First-principles data

When an O atom (bonded to 2 In and 1 Zn; 1.68 Å from the defect) at interstitial H (charge +1; as a hydroxyl; nearest metals Ga at 2.5 Å, Zn at 2.5 Å, Zn at 2.9 Å, In at 3.1 Å and In at 3.4 Å) in a-InGaZnO<sub>4</sub> at a low density of 5.24 g/cm³ is calculated with DFT (r2SCAN) (remark: such values missed their lab check; a learned potential made the glass), the ¹⁷O NMR quadrupolar coupling parameter C_Q is 1.63 MHz and the quadrupolar asymmetry parameter η<sub>Q</sub> is 0.64.